r2SCAN + T-matrix and Boltzmann transport gives a substitutional erbium atom in alpha-Ge (charge +1, Er relaxed off the site, no free-carrier scattering, 1e20 defects/cm³) (remark: this method missed its lab check on dopants that give free carriers; rough, as its electronic state depends on the k-points; sensitive to a small gap between the defect's levels; its structure depends on the supercell's size) a lattice thermal conductivity at 300 K (free paths limited by boundaries to 20 nm) of 5.60 W/(m K), a lattice thermal conductivity at 300 K (free paths limited by boundaries to 100 nm) of 9.23 W/(m K) and a lattice thermal conductivity at 300 K (free paths limited by boundaries to 1000 nm) of 13.0 W/(m K).